Y8CN3 (space group R-3m, #166)
functional: DFT-r2SCAN
hyperbolic bandwidth: 0.00 eV
C* (CIE L*C*h): 14
CIELAB lightness: 64
CIE a*: 8
b* color value (+ yellow, − blue): 11
minimum ħω_p over polarizations: 1.90 eV